Calculated properties

Q: What does PBEsol (partly with r²SCAN force constants) + T-matrix and Boltzmann transport give for interstitial H in beta-Ga2O3 (space group C2/m) (charge +1, no free-carrier scattering, 1e20 defects/cm³, averaged over directions) (remark: the same calculation in r2SCAN missed its lab check on dopants that give free carriers; the defect's scattering is probably a little low; rough, as an atom is too loosely held to be harmonic)?
A: The κ_lat(200 K) is 23.3 W/(m K), the κ_lat(400 K) is 11.0 W/(m K) and the κ_lat(600 K) is 7.32 W/(m K).

Q: What does r²SCAN + T-matrix and Boltzmann transport give for Pd on Al's site in α-Al2O3 (space group R-3c) (charge +1, no free-carrier scattering, 1e20 defects/cm³, averaged over directions) (remark: this method missed its lab check on dopants that give free carriers; the defect's scattering is probably a little low)?
A: The κ_lat(200 K) is 51.8 W/(m K), the κ_lat(400 K) is 22.8 W/(m K) and the κ_lat(600 K) is 15.4 W/(m K).

Task: estimate the r²SCAN + T-matrix and Boltzmann transport result for Cl incorporated on the P sublattice (ClP) in zinc-blende BP (space group F4̄3m) (1×10²⁰ cm⁻³ of defects in the +2 charge state, neglecting phonon-carrier scattering) (remark: this method missed its lab check on dopants that give free carriers).
Answer: κ_lat(200 K) 266 W/(m K), κ_lat(400 K) 131 W/(m K) and κ_lat(600 K) 93.9 W/(m K)

Q: What does PBEsol (partly with r²SCAN force constants) + T-matrix and Boltzmann transport give for Pt incorporated on the Si sublattice (PtSi) in zinc-blende GeSi (ordered structure, neutral charge state, defect concentration 1×10²⁰ cm⁻³) (remark: the same calculation in r2SCAN missed its lab check; may not be converged in the phonon mesh; rough, as its electronic state depends on the k-points; the real, disordered material conducts heat much less well; rough, as an atom is too loosely held to be harmonic; the force constants are rough)?
A: The κ_lat(200 K) is 19.3 W/(m K), the κ_lat(400 K) is 15.5 W/(m K) and the κ_lat(600 K) is 12.9 W/(m K).

Task: estimate the r²SCAN + T-matrix and Boltzmann transport result for Nb incorporated on the In sublattice (NbIn) in InP (1×10²⁰ cm⁻³ of defects in the +2 charge state, neglecting phonon-carrier scattering) (remark: this method missed its lab check on dopants that give free carriers; the defect's scattering is probably a little low).
Answer: κ_lat(200 K) 34.1 W/(m K), κ_lat(400 K) 20.0 W/(m K) and κ_lat(600 K) 14.2 W/(m K)

Q: What does HSE06 (partly with r²SCAN force constants) + T-matrix and Boltzmann transport give for Ag incorporated on the Mg sublattice (AgMg) in MgO (1×10²⁰ cm⁻³ of defects in the -1 charge state, neglecting phonon-carrier scattering) (remark: the same calculation in r2SCAN missed its lab check on dopants that give free carriers; the defect's scattering is probably a little low)?
A: The κ_lat(200 K) is 57.1 W/(m K), the κ_lat(400 K) is 31.2 W/(m K) and the κ_lat(600 K) is 20.7 W/(m K).

Q: What does PBEsol (partly with r²SCAN force constants) + T-matrix and Boltzmann transport give for Al incorporated on the C sublattice (AlC) in 3C-SiC (charge state +1, 2 unpaired electrons, free-carrier scattering neglected, defect concentration 1 × 10²⁰ cm⁻³) (remark: the same calculation in r2SCAN missed its lab check on dopants that give free carriers; the defect's scattering is probably a little low; leaves out scattering by the defect's spin or reorientation; may not be converged in the phonon mesh; rough, as its electronic state depends on the k-points; sensitive to a small gap between the defect's levels)?
A: The κ_lat(200 K) is 240 W/(m K), the κ_lat(400 K) is 133 W/(m K) and the κ_lat(600 K) is 96.3 W/(m K).

Q: What does PBEsol (partly with r²SCAN force constants) + T-matrix and Boltzmann transport give for a substitutional Fe impurity (FeSi) in Si (charge state -1, 1 unpaired electron, free-carrier scattering neglected, defect concentration 1 × 10²⁰ cm⁻³) (remark: the same calculation in r2SCAN missed its lab check on dopants that give free carriers; leaves out scattering by the defect's spin or reorientation; rough, as its electronic state depends on the k-points)?
A: The κ_lat(200 K) is 53.6 W/(m K), the κ_lat(400 K) is 34.4 W/(m K) and the κ_lat(600 K) is 25.6 W/(m K).

Q: What does r²SCAN + T-matrix and Boltzmann transport give for Y incorporated on the B sublattice (YB) in c-BN (1 × 10²⁰ neutral defects per cubic centimeter) (remark: this method missed its lab check)?
A: The κ_lat(200 K) is 324 W/(m K), the κ_lat(400 K) is 251 W/(m K) and the κ_lat(600 K) is 223 W/(m K).

Q: What does PBEsol (partly with r²SCAN force constants) + T-matrix and Boltzmann transport give for Y incorporated on the Zn sublattice (YZn) in ZnO (defects of charge +1 at 1×10²⁰ cm⁻³, no scattering by free electrons or holes, mean over crystal directions) (remark: the same calculation in r2SCAN missed its lab check on dopants that give free carriers; the defect's scattering is probably a little low)?
A: The κ_lat(200 K) is 45.5 W/(m K), the κ_lat(400 K) is 23.5 W/(m K) and the κ_lat(600 K) is 15.2 W/(m K).

Task: estimate the PBEsol (partly with r²SCAN force constants) + T-matrix and Boltzmann transport result for a Cr interstitial defect (Crᵢ) in c-BAs (1 × 10²⁰ neutral defects per cubic centimeter) (remark: the same calculation in r2SCAN missed its lab check; from a small supercell, whose images affect the defect strongly).
Answer: κ_lat(200 K) 174 W/(m K), κ_lat(400 K) 94.6 W/(m K) and κ_lat(600 K) 72.1 W/(m K)

Task: estimate the PBEsol (partly with r²SCAN force constants) + T-matrix and Boltzmann transport result for a N interstitial defect (Nᵢ) in C (space group Fd3̄m) (charge state q = 0, spin S = 1/2, defect density 1×10²⁰ cm⁻³) (remark: the same calculation in r2SCAN missed its lab check; leaves out scattering by the defect's spin or reorientation; from a small supercell, whose images affect the defect strongly).
Answer: κ_lat(200 K) 1780 W/(m K), κ_lat(400 K) 632 W/(m K) and κ_lat(600 K) 489 W/(m K)

Task: estimate the r²SCAN + T-matrix and Boltzmann transport result for P incorporated on the Ga sublattice (PGa) in GaN (defects of charge +2 at 1×10²⁰ cm⁻³, no scattering by free electrons or holes, mean over crystal directions) (remark: this method missed its lab check on dopants that give free carriers; the defect's scattering is probably a little low).
Answer: κ_lat(200 K) 238 W/(m K), κ_lat(400 K) 108 W/(m K) and κ_lat(600 K) 72.8 W/(m K)

Q: What does PBEsol (partly with r²SCAN force constants) + T-matrix and Boltzmann transport give for Nb incorporated on the Ga sublattice (NbGa) in GaAs (neutral defect with 2 unpaired electrons, concentration 1 × 10²⁰ cm⁻³) (remark: the same calculation in r2SCAN missed its lab check; leaves out scattering by the defect's spin or reorientation; from a small supercell, whose images affect the defect strongly)?
A: The κ_lat(200 K) is 36.4 W/(m K), the κ_lat(400 K) is 19.2 W/(m K) and the κ_lat(600 K) is 12.9 W/(m K).

Q: What does HSE06 (partly with r²SCAN force constants) + T-matrix and Boltzmann transport give for Mg incorporated on the In sublattice (MgIn) in InN (defects of charge -1 at 1×10²⁰ cm⁻³, no scattering by free electrons or holes, mean over crystal directions) (remark: the same calculation in r2SCAN missed its lab check on dopants that give free carriers; the defect's scattering is probably a little low)?
A: The κ_lat(200 K) is 110 W/(m K), the κ_lat(400 K) is 56.2 W/(m K) and the κ_lat(600 K) is 38.1 W/(m K).

Q: What does PBEsol (partly with r²SCAN force constants) + T-matrix and Boltzmann transport give for B incorporated on the Si sublattice (BSi) in beta-Si₃N₄ (defects of charge -1 at 1×10²⁰ cm⁻³, no scattering by free electrons or holes, mean over crystal directions) (remark: the same calculation in r2SCAN missed its lab check on dopants that give free carriers; the defect's scattering is probably a little low; this method makes the pure crystal's conductivity far too high)?
A: The κ_lat(200 K) is 228 W/(m K), the κ_lat(400 K) is 96.2 W/(m K) and the κ_lat(600 K) is 60.1 W/(m K).

Task: estimate the r²SCAN + T-matrix and Boltzmann transport result for Y incorporated on the Hf sublattice (YHf) in monoclinic HfO₂ (defects of charge -1 at 1×10²⁰ cm⁻³, no scattering by free electrons or holes, mean over crystal directions) (remark: this method missed its lab check on dopants that give free carriers; the defect's scattering is probably a little low; the host's anharmonic force constants fit less well than usual).
Answer: κ_lat(200 K) 19.3 W/(m K), κ_lat(400 K) 9.06 W/(m K) and κ_lat(600 K) 6.13 W/(m K)

Q: What does HSE06 (partly with r²SCAN force constants) + T-matrix and Boltzmann transport give for a Mg interstitial defect (Mgᵢ) in Ge (1×10²⁰ cm⁻³ of defects in the +2 charge state, neglecting phonon-carrier scattering) (remark: the same calculation in r2SCAN missed its lab check on dopants that give free carriers)?
A: The κ_lat(200 K) is 80.3 W/(m K), the κ_lat(400 K) is 40.1 W/(m K) and the κ_lat(600 K) is 26.9 W/(m K).

Q: What does PBEsol (partly with r²SCAN force constants) + T-matrix and Boltzmann transport give for P incorporated on the O sublattice (PO) in ZnInGaO₄ (space group R3m) (1 × 10²⁰ cm⁻³ defects of charge -1 on oxygen sites surrounded by 3 Ga and 1 Zn, ordered structural model, phonon scattering by carriers ignored, mean over crystal directions) (remark: the same calculation in r2SCAN missed its lab check on dopants that give free carriers; the defect's scattering is probably a little low; the real, disordered material conducts heat much less well)?
A: The κ_lat(200 K) is 24.3 W/(m K), the κ_lat(400 K) is 11.9 W/(m K) and the κ_lat(600 K) is 8.05 W/(m K).

Task: estimate the r²SCAN + T-matrix and Boltzmann transport result for Ga on Be's site in wurtzite BeO (space group P63mc) (charge +1, no free-carrier scattering, 1e20 defects/cm³, averaged over directions) (remark: this method missed its lab check on dopants that give free carriers; the defect's scattering is probably a little low).
Answer: κ_lat(200 K) 219 W/(m K), κ_lat(400 K) 140 W/(m K) and κ_lat(600 K) 97.7 W/(m K)

Task: estimate the HSE06 (partly with r²SCAN force constants) + T-matrix and Boltzmann transport result for Cl incorporated on the As sublattice (ClAs) in InAs (1×10²⁰ cm⁻³ of defects in the +2 charge state, neglecting phonon-carrier scattering) (remark: the same calculation in r2SCAN missed its lab check on dopants that give free carriers; the defect's scattering is probably a little low).
Answer: κ_lat(200 K) 14.1 W/(m K), κ_lat(400 K) 8.44 W/(m K) and κ_lat(600 K) 6.08 W/(m K)

Task: estimate the PBEsol (partly with r²SCAN force constants) + T-matrix and Boltzmann transport result for Ti on Al's site in zinc-blende AlAs (space group F-43m) (charge +1, no free-carrier scattering, 1e20 defects/cm³) (remark: the same calculation in r2SCAN missed its lab check on dopants that give free carriers; the defect's scattering is probably a little low).
Answer: κ_lat(200 K) 46.6 W/(m K), κ_lat(400 K) 26.8 W/(m K) and κ_lat(600 K) 18.8 W/(m K)

Task: estimate the HSE06 (partly with r²SCAN force constants) + T-matrix and Boltzmann transport result for As on Al's site in zinc-blende AlP (space group F-43m) (charge +2, no free-carrier scattering, 1e20 defects/cm³) (remark: the same calculation in r2SCAN missed its lab check on dopants that give free carriers; the defect's scattering is probably a little low).
Answer: κ_lat(200 K) 87.1 W/(m K), κ_lat(400 K) 46.8 W/(m K) and κ_lat(600 K) 32.5 W/(m K)

Q: What does HSE06 (partly with r²SCAN force constants) + T-matrix and Boltzmann transport give for Ga incorporated on the In sublattice (GaIn) in cubic In₂O₃ (In(S₆) site, charge q = 0, n_def = 1e20 cm⁻³) (remark: the same calculation in r2SCAN missed its lab check)?
A: The κ_lat(200 K) is 21.1 W/(m K), the κ_lat(400 K) is 9.08 W/(m K) and the κ_lat(600 K) is 6.10 W/(m K).